Crystal & Case & Functional & Remark & Result \\
\hline
AsH3 on pristine cubic (bixbyite) Y2O3(111) & coverage 0.52 per nm², reacted: split into AsH2 (on Y) and H (on O), 1 As-H bond opened & RPBE-D3//r²SCAN+rVV10 & not checked against measurements; other products may be lower & reactive adsorption energy from the gas (negative if exothermic) -1.55 eV \\
t-Hf0.5Zr0.5O2:Ca (P42/nmc) with 3.12% Ca on the cation sublattice and 1.56% charge-compensating V_O on the O sublattice & clamped to the polar phase's (001) plane at 0% biaxial strain, in its own lowest orientation, one quasi-random Zr16Hf15CaO63 cell & r²SCAN+rVV10 & - & effective coordination number of Ca 6.6; mean bond length of Ca 2.324 Å; effective coordination number of Hf 6.3; mean bond length of Hf 2.127 Å; effective coordination number of Zr 6.5; mean bond length of Zr 2.150 Å \\
reaction GaCl(NH2)(g) + e⁻ → GaCl⁺(g) + NH2⁻(g) + e⁻ & - & r²SCAN-D4//ωB97X-D3(BJ) & not checked against measurements & thermochemical threshold energy at 0 K 10.71 eV \\
melt-quenched amorphous InGaZnO4 (quench rate 270 K/ps) & Zn atom (bonded to 4 O; 3.82 Å from the defect) at an O vacancy (charge +2; the missing O was bonded to 2 In and 1 Ga; nearest metals Ga at 1.9 Å, In at 2.4 Å, In at 2.6 Å, Ga at 3.5 Å and Ga at 3.5 Å) & LAK on r²SCAN geometries & such values missed their lab check; a learned potential made the glass & quadrupole coupling C_Q of ⁶⁷Zn -21.6 MHz \\
gaseous LaI3 & name: lanthanum triiodide & ωB97M-V without VV10//ωB97X-D3(BJ) & not checked against measurements & mean static electronic polarizability 23.4 Å³ \\
F-43m 3C-SiC with Al impurities filling 3.12% of the C sites (N_Al = 1.5×10²¹ cm⁻³) & periodic array of neutral dopants, at the undoped r2SCAN lattice, no spin-orbit coupling & TASK on r²SCAN geometries & not checked against measurements; the valence band edge is ill-defined & computed mean energy of the lowest majority-spin impurity band in the gap (above the valence band edge) 0.77 eV; computed bottom of the lowest majority-spin impurity band in the gap (above the valence band edge) 0.60 eV; computed top of the lowest majority-spin impurity band in the gap (above the valence band edge) 1.27 eV; filling of the lowest majority-spin impurity band in the gap 100 %; share on Al of the lowest majority-spin impurity band in the gap 20 %; share on Al's neighbors of the lowest majority-spin impurity band in the gap 31 % \\
free pair of neutral silicon and iron atoms & lowest electronic state found, relative to the separate atoms & scalar-relativistic MP2 & not checked against measurements & interaction energy (0.2 Å apart) 7000.1 eV; interaction energy (0.25 Å apart) 4478.0 eV; interaction energy (0.3 Å apart) 2935.5 eV; interaction energy (0.35 Å apart) 1980.1 eV; interaction energy (0.4 Å apart) 1384.2 eV; interaction energy (0.45 Å apart) 997.7 eV \\
ring cleavage of surface-bound cyclo[CCCH(O)CHCHCH] to give the open-chain species CCHCHCHCH(C)O* on Ru(10-15) & - & r²SCAN+rVV10//rev-vdW-DF2 & the same calculation in rev-vdW-DF2 missed its lab check & activation barrier from the adsorbed reactant 0.68 eV \\
one I atom filling a single Ti vacancy 4.0 Å beneath the Al-terminated (110) facet of Al₃Ti & I relaxes off the site & BEEF-vdW on rescaled rev-vdW-DF2 geometries & the same calculation in rev-vdW-DF2 missed its lab check on pure metals; a host atom moved far off its site & substitution energy (I taken from gaseous HI minus ½ H2, Ti returned to solid Ti) 3.77 eV \\
β-trisilicon tetranitride & point defect Pt_Si, charge -4, Pt relaxed off the site, no free-carrier scattering, averaged over directions & r²SCAN + T-matrix and Boltzmann transport & this method missed its lab check on dopants that give free carriers; the defect's scattering is probably a little low; rough, as it's largely extrapolated to long waves; this method makes the pure crystal's conductivity far too high & lattice thermal conductivity at 300 K (1e21 defects/cm³) 12.9 W/(m K) \\
wurtzite GaN co-doped with Ca (16.7% of cation sites) and Nb (8.33% of cation sites) & stress-free, one quasi-random Ga36Ca8Nb4N48 cell, single domain & r²SCAN+rVV10 & not checked against measurements & piezoelectric constant e33 1.08 C/m²; piezoelectric constant e31 -0.43 C/m²; piezoelectric constant e15 -0.32 C/m²; piezoelectric constant e31,f of a clamped film -0.89 C/m² \\
amorphous Ga-Zn mixed oxide with a molar Ga-to-Zn ratio of 5:1 & O atom (bonded to 2 Ga and 1 Zn; 3.22 Å from the defect) at interstitial H (charge -1; as a hydroxyl; nearest metals Ga at 2.3 Å, Ga at 2.4 Å, Ga at 2.4 Å, Ga at 2.9 Å and Ga at 3.0 Å) & HSE06 on r²SCAN geometries & such values missed their lab check; a learned potential made the glass; metals trap two of the electrons, and in HSE06 such forms are almost never as stable as charge +1 & quadrupole coupling C_Q of ¹⁷O 5.46 MHz \\
Ge dangling bond (backed by three Ge) with added H near the interface of nitrided GeO2 on Ge(001) & 0.9 Å into the Ge from interface 1 & HISS & one site in one model; shallow levels aren't counted; a lower structure may be missing & stable charge across the gap of Ge 0.00 e \\
CH3CH(CH2)NC(CH3)NCH(CH3)CH3* → CH3CH(CH3)NC(CH3)NC(CH2)CH3* + H* on the Al-terminated θ-CuAl2(001) surface & - & r²SCAN+rVV10//rev-vdW-DF2 & the same calculation in rev-vdW-DF2 missed its lab check & activation barrier from the adsorbed reactant 0.97 eV \\
H-terminated Si(001)-(2×1) with rebonded SB steps & reaction Si3H8(g) + H* → Si2H5* + SiH4(g) (exchange with a surface group; the molecule's Si atom gives one of its own H atoms to the leaving group, and takes the surface's) at a surface Si atom that is rebonded to a step, 4.73 nm² cell & transition-state theory on HSE06-D3(BJ)//r²SCAN+rVV10 & not checked against measurements & log10 of the rate of crossing the barrier in s⁻¹ (from the gas at 1 Torr, per free site, 400 °C) -7.5; log10 of the rate of crossing the barrier in s⁻¹ (from the gas at 1 Torr, per free site, 600 °C) -5.4; log10 of the rate of crossing the barrier in s⁻¹ (from the gas at 1 Torr, per free site, 800 °C) -4.1; log10 of the rate of crossing the barrier in s⁻¹ (from the gas at 1 Torr, per free site, 1000 °C) -3.1; log10 of the rate constant of crossing the barrier in s⁻¹ (from the adsorbed state, 400 °C) -0.5; log10 of the rate constant of crossing the barrier in s⁻¹ (from the adsorbed state, 600 °C) 2.4 \\
the reaction SiF2I* → SiFI* + F* on Si-terminated tetragonal WSi2(112) & - & r²SCAN+rVV10//rev-vdW-DF2 & not checked against measurements & reaction energy (each species adsorbed separately) -0.36 eV \\